BiInO3 (Pna21) by Boltzmann equation in r2SCAN => Wigner coherence term as a fraction of the total lattice thermal conductivity at 300 K (r2SCAN, Boltzmann transport) 14.75 %, ratio of largest to smallest principal lattice thermal conductivity at 300 K from the phonon Boltzmann equation at the r²SCAN level 1.18, lattice thermal conductivity along the least conductive direction at 300 K (BTE, r2SCAN) 2.85 W m⁻¹ K⁻¹, average frequency-normalised phonon linewidth at 300 K (Boltzmann transport, r2SCAN) 4.02 %, r2SCAN BTE lattice thermal conductivity at 300 K, averaged over x, y and z 3.06 W m⁻¹ K⁻¹
ScNbO8Se2 (P21/c, monoclinic) by Boltzmann equation in r2SCAN => Wigner coherence term as a fraction of the total lattice thermal conductivity at 300 K (r2SCAN, Boltzmann transport) 54.11 %, ratio of largest to smallest principal lattice thermal conductivity at 300 K from the phonon Boltzmann equation at the r²SCAN level 1.50, lattice thermal conductivity along the least conductive direction at 300 K (BTE, r2SCAN) 0.77 W m⁻¹ K⁻¹, average frequency-normalised phonon linewidth at 300 K (Boltzmann transport, r2SCAN) 4.84 %
Zn3MgSe4 (P-43m, cubic) by Boltzmann equation in r2SCAN => Wigner coherence term as a fraction of the total lattice thermal conductivity at 300 K (r2SCAN, Boltzmann transport) 1.57 %, ratio of largest to smallest principal lattice thermal conductivity at 300 K from the phonon Boltzmann equation at the r²SCAN level 1.00, lattice thermal conductivity along the least conductive direction at 300 K (BTE, r2SCAN) 13.22 W m⁻¹ K⁻¹, average frequency-normalised phonon linewidth at 300 K (Boltzmann transport, r2SCAN) 0.78 %, average lattice thermal conductivity at 300 K (r2SCAN) 13.2 W m⁻¹ K⁻¹
LiNbO3-type TiMgO3 by Boltzmann equation in r2SCAN => Wigner coherence term as a fraction of the total lattice thermal conductivity at 300 K (r2SCAN, Boltzmann transport) 4.13 %, ratio of largest to smallest principal lattice thermal conductivity at 300 K from the phonon Boltzmann equation at the r²SCAN level 1.04, lattice thermal conductivity along the least conductive direction at 300 K (BTE, r2SCAN) 12.19 W m⁻¹ K⁻¹, average frequency-normalised phonon linewidth at 300 K (Boltzmann transport, r2SCAN) 1.30 %, average lattice thermal conductivity at 300 K (r2SCAN) 12.56 W m⁻¹ K⁻¹; vs experiment: TiMgO3 (R-3): thermal conductivity 7.53 W/(m K) (commercial dielectric ceramic grade)
Zn2Si2AsP3 (C2, monoclinic) by Boltzmann equation in r2SCAN => Wigner coherence term as a fraction of the total lattice thermal conductivity at 300 K (r2SCAN, Boltzmann transport) 0.35 %, ratio of largest to smallest principal lattice thermal conductivity at 300 K from the phonon Boltzmann equation at the r²SCAN level 1.20, lattice thermal conductivity along the least conductive direction at 300 K (BTE, r2SCAN) 20.80 W m⁻¹ K⁻¹, average frequency-normalised phonon linewidth at 300 K (Boltzmann transport, r2SCAN) 0.71 %, r2SCAN BTE lattice thermal conductivity at 300 K, averaged over x, y and z 23.14 W m⁻¹ K⁻¹
ZnHgMg2S4 (I-42m, tetragonal) by Boltzmann equation in r2SCAN+rVV10 => Wigner coherence term as a fraction of the total lattice thermal conductivity at 300 K (r2SCAN, Boltzmann transport) 4.15 %, ratio of largest to smallest principal lattice thermal conductivity at 300 K from the phonon Boltzmann equation at the r²SCAN level 1.44, lattice thermal conductivity along the least conductive direction at 300 K (BTE, r2SCAN) 2.80 W m⁻¹ K⁻¹, average frequency-normalised phonon linewidth at 300 K (Boltzmann transport, r2SCAN) 2.00 %, r2SCAN BTE lattice thermal conductivity at 300 K, averaged over x, y and z 3.62 W m⁻¹ K⁻¹, r²SCAN+rVV10 κl,avg at T = 300 K and grain size d = 50 nm 2 W m⁻¹ K⁻¹
Ca3SbBO3 (P63/mmc) by Boltzmann equation in r2SCAN => Wigner coherence term as a fraction of the total lattice thermal conductivity at 300 K (r2SCAN, Boltzmann transport) 9.61 %, ratio of largest to smallest principal lattice thermal conductivity at 300 K from the phonon Boltzmann equation at the r²SCAN level 1.17, lowest directional κL at 300 K (r2SCAN) 2.59 W m⁻¹ K⁻¹, average frequency-normalised phonon linewidth at 300 K (Boltzmann transport, r2SCAN) 4.49 %, r2SCAN BTE lattice thermal conductivity at 300 K, averaged over x, y and z 2.73 W m⁻¹ K⁻¹
tetradymite-type Bi2Te2Se (R-3m) by Boltzmann equation in r2SCAN+D4 => Wigner coherence term as a fraction of the total lattice thermal conductivity at 300 K (r2SCAN, Boltzmann transport) 6.00 %, r2SCAN BTE lattice thermal conductivity at 300 K, averaged over x, y and z 1.81 W m⁻¹ K⁻¹, average frequency-normalised phonon linewidth at 300 K (Boltzmann transport, r2SCAN) 3.50 %, lattice thermal conductivity along the least conductive direction at 300 K (BTE, r2SCAN) 0.65 W m⁻¹ K⁻¹, ratio of largest to smallest principal lattice thermal conductivity at 300 K from the phonon Boltzmann equation at the r²SCAN level 3.65; vs experiment: thermal conductivity 1.56 W/(m K) (conductivity 0.85e4 S/m)
SnCdGeAsP (P1, triclinic) by Boltzmann equation in r2SCAN+rVV10 => Wigner coherence term as a fraction of the total lattice thermal conductivity at 300 K (r2SCAN, Boltzmann transport) 2.00 %, mean fractional phonon linewidth ⟨Γ/ω⟩ at T = 300 K from vdW-corrected r²SCAN 1.8 %
alpha-La2S3 by Boltzmann equation in r2SCAN => Wigner coherence term as a fraction of the total lattice thermal conductivity at 300 K (r2SCAN, Boltzmann transport) 8.49 %, ratio of largest to smallest principal lattice thermal conductivity at 300 K from the phonon Boltzmann equation at the r²SCAN level 1.95, lowest directional κL at 300 K (r2SCAN) 1.73 W m⁻¹ K⁻¹, average frequency-normalised phonon linewidth at 300 K (Boltzmann transport, r2SCAN) 2.05 %, r2SCAN BTE lattice thermal conductivity at 300 K, averaged over x, y and z 2.43 W m⁻¹ K⁻¹; vs experiment: La2S3 (γ, Th3P4-defect structure, I-43d): thermal conductivity 2.3 W/(m K)
FeCa2SbO6 (P21/m, monoclinic) by Boltzmann equation in r2SCAN => Wigner coherence term as a fraction of the total lattice thermal conductivity at 300 K (r2SCAN, Boltzmann transport) 13.38 %, average frequency-normalised phonon linewidth at 300 K (Boltzmann transport, r2SCAN) 2.46 %
OsLa2LiO6 (P21/c, monoclinic) by Boltzmann equation in r2SCAN => Wigner coherence term as a fraction of the total lattice thermal conductivity at 300 K (r2SCAN, Boltzmann transport) 11.00 %, average frequency-normalised phonon linewidth at 300 K (Boltzmann transport, r2SCAN) 3.40 %